Computed values

Q: What does RPBE give for a (100)-oriented surface of CuLaOS (P4/nmm) (6.0 Å thin film)?
A: The E_vac − E_CBM is 2.6 eV.

Task: estimate the PBEsol result for a (11-20)-oriented surface of PdNa2C2 (P-3m1) (8.9 Å thin film).
Answer: E_vac − E_CBM 3.2 eV